First-principles data

Formula & Space group & Case & Theory & Result \\
\hline
Cu2CdI4 & P-42m & - & GFN1-xTB (tight binding) & lowest optical-branch frequency at the BZ center (negative for an imaginary mode) 45.53 cm-1 \\
Ca3Al & P-6m2 & - & BEEF-vdW & lowest optical-branch frequency at the BZ center (negative for an imaginary mode) 53.80 cm-1 \\
Na2ZnGeSeS3 & Cm & constrained to the Na2ZnSnSeS3 lattice & r2SCAN & lowest optical-branch frequency at the BZ center (negative for an imaginary mode) 73.81 cm-1; average electronic part of the relative permittivity 4.346; n_avg (long-wavelength limit, mean over directions) 2.085 \\
Cs2K2Mg4SbAs3 & I4mm & -1.5% biaxial strain in the (001) plane & HSE06 & lowest optical-branch frequency at the BZ center (negative for an imaginary mode) 50.58 cm-1 \\
V3IrGeSi3 & R3 & constrained to the Co3IrGeSi3 lattice & PBEsol & lowest optical-branch frequency at the BZ center (negative for an imaginary mode) 145.0 cm-1 \\
Na2ZnSiS4 & I-4 & constrained to the Na2ZnSiSe4 lattice & r2SCAN & lowest optical-branch frequency at the BZ center (negative for an imaginary mode) 37.93 cm-1; average electronic part of the relative permittivity 3.956; n_avg (long-wavelength limit, mean over directions) 1.989; refractive index difference ne − no -0.002 \\
Rb2KTeH & P4/mmm & - & WC & lowest optical-branch frequency at the BZ center (negative for an imaginary mode) 43.20 cm-1 \\
BaSrTe2 & R-3m & +3% uniaxial strain along [11-20], other dimensions held & MACE-MPA-0 (machine-learned potential) & lowest optical-branch frequency at the BZ center (negative for an imaginary mode) 70.03 cm-1 \\
SbAlO2S & P4mm & - & BLYP & lowest optical-branch frequency at the BZ center (negative for an imaginary mode) 19.39 cm-1; average electronic part of the relative permittivity 7.300; n_avg (long-wavelength limit, mean over directions) 2.702; refractive index difference ne − no -0.528 \\
ordered Mg0.4Cd0.4Zn0.2Te & R3m & shear strain of +3.38% between the [0001] and [1-100] directions & PBEsol & lowest optical-branch frequency at the BZ center (negative for an imaginary mode) 19.38 cm-1 \\
Ba6Sr2MgCa3 & Imm2 & +1.5% strain along [100], no Poisson relaxation & PBEsol & lowest optical-branch frequency at the BZ center (negative for an imaginary mode) 23.17 cm-1 \\
BaZnO2 & P3121 & -3.6% uniaxial strain along [0001] & r2SCAN & lowest optical-branch frequency at the BZ center (negative for an imaginary mode) 80.22 cm-1; average electronic part of the relative permittivity 3.876; n_avg (long-wavelength limit, mean over directions) 1.969; refractive index difference ne − no 0.004 \\
MgPtPd2 & P4/mmm & +2% biaxial strain in the (001) plane, other dimensions held & PBEsol & lowest optical-branch frequency at the BZ center (negative for an imaginary mode) 118.5 cm-1 \\
HgPb3S2Se2 & Pmm2 & - & PET-OMat-S (machine-learned potential) & lowest optical-branch frequency at the BZ center (negative for an imaginary mode) -52.30 cm-1 \\
MoNi4 & I4/m & +1.5% biaxial strain in the (001) plane & r2SCAN & lowest optical-branch frequency at the BZ center (negative for an imaginary mode) 199.7 cm-1 \\
Ba2In6BiSb & Amm2 & - & PET-OMat-S (machine-learned potential) & lowest optical-branch frequency at the BZ center (negative for an imaginary mode) 24.89 cm-1 \\
ordered Ge0.5Si0.5C & P-4m2 & -1.2% (001) biaxial strain & PBEsol & lowest optical-branch frequency at the BZ center (negative for an imaginary mode) 281.1 cm-1; κl,avg (300 K) 232.8 W/m·K; 300 K lattice thermal conductivity (LTC) transverse to the c axis 253.0 W/m·K; lattice thermal conductivity κL along c at room temperature 192.3 W/m·K; Tr(κL)/3 at room temperature with zero isotopic mass variance 365.6 W/m·K \\
τ-manganese aluminum & P4/mmm & - & PBEsol & lowest optical-branch frequency at the BZ center (negative for an imaginary mode) 296.9 cm-1 \\
hexagonal hafnium diboride & - & +1.5% (10-10) biaxial strain & r2SCAN & lowest optical-branch frequency at the BZ center (negative for an imaginary mode) 420.1 cm-1 \\
InAu2Sb & Pm & [010] axis strained uniaxially by -0.75% & MACE-MPA-0 (machine-learned potential) & lowest optical-branch frequency at the BZ center (negative for an imaginary mode) 31.81 cm-1 \\
NbFe2In & Fm-3m & +2% biaxial strain in the (110) plane, other dimensions held & PBEsol & lowest optical-branch frequency at the BZ center (negative for an imaginary mode) 169.1 cm-1 \\
Zn2SnSe4 & I-4 & external pressure of 3 GPa & r2SCAN & lowest optical-branch frequency at the BZ center (negative for an imaginary mode) 70.55 cm-1; average electronic part of the relative permittivity 7.416; n_avg (long-wavelength limit, mean over directions) 2.723 \\
chalcopyrite copper aluminum selenide & I-42d & - & LDA & lowest optical-branch frequency at the BZ center (negative for an imaginary mode) 67.72 cm-1 \\
Sc6Tl2InS3 & C2/m & - & r2SCAN & lowest optical-branch frequency at the BZ center (negative for an imaginary mode) 54.56 cm-1 \\
CoAg3Zn4 & P4/mmm & - & SevenNet-l3i5 (machine-learned potential) & lowest optical-branch frequency at the BZ center (negative for an imaginary mode) 34.58 cm-1 \\
Sc3InN4 & Cmmm & - & r2SCAN & lowest optical-branch frequency at the BZ center (negative for an imaginary mode) 139.7 cm-1; κl,avg (300 K) 16.02 W/m·K; Tr(κL)/3 at room temperature with zero isotopic mass variance 16.03 W/m·K \\
Ag4CuNCl2 & Immm & - & AM05 & lowest optical-branch frequency at the BZ center (negative for an imaginary mode) -33.04 cm-1 \\
GaPV2O8 & C2/m & - & PBEsol & lowest optical-branch frequency at the BZ center (negative for an imaginary mode) 146.4 cm-1 \\
CsNaPdH2 & I4mm & +1.5% biaxial strain in the (001) plane, other dimensions held & r2SCAN & lowest optical-branch frequency at the BZ center (negative for an imaginary mode) -29.16 cm-1 \\
Cu4ZrS4 & I-42m & +0.8% (110) biaxial strain & r2SCAN & lowest optical-branch frequency at the BZ center (negative for an imaginary mode) 56.17 cm-1; average electronic part of the relative permittivity 8.033; n_avg (long-wavelength limit, mean over directions) 2.834 \\
Mg2ScPd3 & P4/mmm & - & SG4 & lowest optical-branch frequency at the BZ center (negative for an imaginary mode) 92.21 cm-1 \\
tristrontium aluminate & I4/mmm & - & PBEsol & lowest optical-branch frequency at the BZ center (negative for an imaginary mode) 98.66 cm-1; average electronic part of the relative permittivity 3.728; κl,avg (300 K) 8.232 W/m·K; 300 K lattice thermal conductivity (LTC) transverse to the c axis 9.381 W/m·K; lattice thermal conductivity κL along c at room temperature 5.934 W/m·K; Tr(κL)/3 at room temperature with zero isotopic mass variance 8.257 W/m·K \\